Computed values

Q: What does HSE06 on r2SCAN+rVV10 geometries give for a 4-layer stack of GaS in AbbA BaaB AccA CaaC stacking (sites lettered from the bottom, anions in capitals) (remark: not checked against measurements)?
A: The layer 1 contribution to the CBM (layers counted from the bottom) is 14 %, the layer 2 contribution to the CBM (layers counted from the bottom) is 35 %, the layer 3 contribution to the CBM (layers counted from the bottom) is 35 % and the layer 4 contribution to the CBM (layers counted from the bottom) is 16 %.